{"formula": "TiV2WN2", "sg": "Imm2", "case": "(100) surface, 3.9 Å film", "xc": "SCAN+rVV10", "remark": "doubtful: it includes the strain energy of another functional's geometry", "surface energy per unit area [J/m^2]": 2.15}